At the r2SCAN on HSE06 geometries level, B on Al's site next to Li on Al's site in wurtzite AlN [P63mc] (charge -1, spin 1/2, about C1 symmetry, nucleus: Li with 3 N at 1.94 to 1.97 Å, part of the defect, 2.47 Å from the atom with the most spin) shows a ⁷Li isotropic hyperfine coupling constant of -6.32 MHz, a lithium-7 axial hyperfine parameter (A∥ − a_iso)/2 of 2.28 MHz, a ⁷Li quadrupole coupling constant (QCC) of -0.39 MHz and a Voronoi atomic spin population ρ of 0.019 electrons.